Calculated properties

a-InGaZnO<sub>4</sub> (low density, 4.75 g/cc), O atom (neighbours Ga at 1.84 Å (which has 4 O), In at 2.08 Å (5 O), In at 2.13 Å (5 O)), melt-quench model no. 4, without defects, 1 eV smearing, energy calibration from the experimental ZnO peak position by r²SCAN with a full core hole (remark: such values missed their lab check; a learned potential made the glass) → photon energy at which the O K-edge absorption cross section first reaches 0.25 Mb 531.35 eV, normalized first moment of the O K-edge XAS spectrum over 528–548 eV 538.61 eV, O K-edge NEXAFS peak position (1st of 3) 534.1 eV, O K-edge absorption peak energy (2nd of 3 peaks) 537.3 eV, E<sub>peak</sub> (O K-edge absorption, peak 3 of 3) 546.0 eV